Calculated properties

1. oxidation by aqueous Cl2 of the Si–Si bond in silicon modeled as a Si(OH)3–SiH3 cluster, 3 extra explicit waters, c(etchant) = 1 mol/L, oxidation in one step: r²SCAN-D4/SMD//B3LYP-D4 (remark: this method missed its lab check) Δ‡G at 25 °C (greatest increase from the reactants or any preceding local minimum) 44.2 kJ/mol, log10 of the Eyring rate constant per bond (s⁻¹) at 25 °C and 1 M etchant 5.0
2. aqueous cleavage of the Si-Si bond of Si(OSiH3)(SiH3)2-SiH3 (a cluster model of silicon under its native oxide) by F⁻, 3 additional explicit water molecules, 1 M etchant, associative mechanism: LC-ωPBE-D3(BJ)/SMD//B3LYP-D4 (remark: this method missed its lab check) Δ‡G at 25 °C (greatest increase from the reactants or any preceding local minimum) 108.9 kJ/mol, log10 of the Eyring rate constant per bond (s⁻¹) at 25 °C and 1 M etchant -6.3
3. aqueous cleavage of the Si-Si bond of SiH(OSiH3)(SiH3)-SiH3 (a cluster model of silicon's native oxide) by water, extra explicit H2O: 3, medium: pure water, path: associative, not the lowest found: LC-ωPBE-D3(BJ)/SMD//B3LYP-D4 (remark: this method missed its lab check) Δ‡G at 25 °C (greatest increase from the reactants or any preceding local minimum) 120.6 kJ/mol
4. hydrolysis in aqueous acid (H3O⁺) of the phosphorus–oxygen bond of PO(OH)2-OPO(OH)2 (a cluster representing phosphorus-doped silica glass), 3 additional explicit water molecules, 1 M etchant, associative mechanism: DLPNO-CCSD(T)/CBS//B3LYP-D4 plus ωB97M-V/SMD solvation (remark: this method missed its lab check; probably too high, as the hydronium must stay beside the bond) Δ‡G at 25 °C (greatest increase from the reactants or any preceding local minimum) 89.9 kJ/mol, log10 of the Eyring rate constant per bond (s⁻¹) at 25 °C and 1 M etchant -3.0
5. the aqueous cleavage of the B-O bond of B(OH)2-OSi(OH)3 (a cluster model of borosilicate glass) by water (helped by acetic acid), 3 further explicit waters, etchant at 1 mol/L, an alternative to the lowest path found, associative path: r²SCAN-D4/SMD//B3LYP-D4 (remark: this method missed its lab check) Δ‡G at 25 °C (greatest increase from the reactants or any preceding local minimum) 39.8 kJ/mol
6. OH⁻-mediated Hf–O bond scission in the HfO2 model cluster Hf(OH)2F-OHf(OH)3 in water, with 3 extra water molecules treated explicitly, 1 mol L⁻¹ etchant, via hydrolysis: PBE0-D3(BJ)/SMD//B3LYP-D4 (remark: this method missed its lab check; the metal has fewer neighbors than in many solids, so may react far more easily than its film; the metal may hold too few waters; ωB97M-V's barriers on metals are below measured ones; forms with a further bridge, which can be much lower, were left out) Δ‡G at 25 °C (greatest increase from the reactants or any preceding local minimum) 50.9 kJ/mol, log10 of the Eyring rate constant per bond (s⁻¹) at 25 °C and 1 M etchant 3.9
7. aqueous-phase reaction of HF and H3O⁺ with the Si cluster model SiH2(SiH3)-SiH3 that breaks the Si–Si bond, microsolvated by 3 additional H2O, c(preassociated etchant) = 1 mol/L, direct path without an adduct: DLPNO-CCSD(T)/CBS//B3LYP-D4 plus ωB97M-V/SMD solvation (remark: this method missed its lab check) Δ‡G at 25 °C (greatest increase from the reactants or any preceding local minimum) 150.9 kJ/mol, log10 of the per-bond transition state theory rate in s⁻¹ at 25 °C with 1 M preformed etchant complex -13.6
8. acidic hydrolysis of Si(OSiH3)3-NHSiH3 (a SiON cluster model) at the Si-N bond by H3O⁺ in aqueous solution, 3 additional explicit water molecules, 1 M etchant, associative mechanism: ωB97M-V/C-PCM//B3LYP-D4 (remark: this method missed its lab check; ωB97M-V's Si-N barriers are far below those from measured etch rates) Δ‡G at 25 °C (greatest increase from the reactants or any preceding local minimum) 54.4 kJ/mol, log10 of the Eyring rate constant per bond (s⁻¹) at 25 °C and 1 M etchant 3.3
9. aq. HO2⁻ oxidation of Si(SiH3)2(OH)-SiH3 (Si-Si bond, Si cluster model), 1 further explicit water, etchant at 1 mol/L, an alternative to the lowest path found, multistep oxidation: ωB97M-V/C-PCM//B3LYP-D4 (remark: this method missed its lab check; the vibrations don't confirm a saddle; with so few waters the separated reactants lie too high, so the etchant seems too reactive) Δ‡G at 25 °C (greatest increase from the reactants or any preceding local minimum) 41.0 kJ/mol
10. the aqueous cleavage of the Si-C bond of Si(CH2SiH3)(OH)2-CH2SiH3 (a cluster model of SiC or SiCO) by HF2⁻, 3 further explicit waters, etchant at 1 mol/L, associative path: ωB97M-V/SMD//B3LYP-D4 (remark: this method missed its lab check) Δ‡G at 25 °C (greatest increase from the reactants or any preceding local minimum) 148.1 kJ/mol, log10 of the Eyring rate constant per bond (s⁻¹) at 25 °C and 1 M etchant -13.1, base-10 logarithm of the second-order rate constant per bond in L/(mol·s) from the Eyring equation at 25 °C and infinite dilution -13.1
11. the aqueous oxidation of the Si-Si bond of Si(SiH3)(OH)2-SiH3 (a cluster model of silicon) by HO2⁻, 3 further explicit waters, etchant at 1 mol/L, multistep oxidation: DLPNO-CCSD(T)/CBS//B3LYP-D4 plus ωB97M-V/SMD solvation (remark: this method missed its lab check) Δ‡G at 25 °C (greatest increase from the reactants or any preceding local minimum) 32.6 kJ/mol, log10 of the Eyring rate constant per bond (s⁻¹) at 25 °C and 1 M etchant 7.1
12. aqueous cleavage of the Si-H bond of Si(SiH3)(PH2)(OH)-H (a cluster model of silicon with phosphorus) by F⁻, 3 additional explicit water molecules, 1 M etchant, associative mechanism: ωB97M-V/C-PCM//B3LYP-D4 (remark: this method missed its lab check; rough, as its top isn't a saddle) Δ‡G at 25 °C (greatest increase from the reactants or any preceding local minimum) 74.1 kJ/mol, log10 of the Eyring rate constant per bond (s⁻¹) at 25 °C and 1 M etchant -0.2